First-principles data

1. bare TiN(100) slab, MoO2Cl2 adsorbed on a full inhibitor layer of 1,3-diisopropylimidazol-2-ylidene (bound by IiPr → C9H15N2* + ½ H2; 1.7 per nm²), less one molecule per cell,, 1.78 nm² cell: r2SCAN+rVV10 (remark: its electronic state is in doubt) shortest distance from the molecule's O to the surface's Ti 1.88 Å, shortest distance from the molecule's Mo to the surface's N 2.02 Å, height of the precursor's Mo above the undisturbed layer's top heavy atom -2.5 Å, net Bader charge of the adsorbed molecule -1.74 e